First-principles data

* gas-phase DEA pathway from MoCl2(OH) to the fragment anion OH⁻ and its neutral counterpart MoCl2: B2GP-PLYP-D3(BJ)//ωB97X-D3(BJ) (remark: not checked against measurements) 0 K thermochemical limit for the reaction 2.58 eV
* gaseous SnCl3, name: tin trichloride: CCSD(T)//ωB97X-D3(BJ) (remark: not checked against measurements) vertical IP 9.58 eV, first adiabatic ionization energy 8.64 eV, electron affinity at the fixed neutral geometry 3.38 eV, EA_ad 4.13 eV, vertical detachment energy of the anion 4.64 eV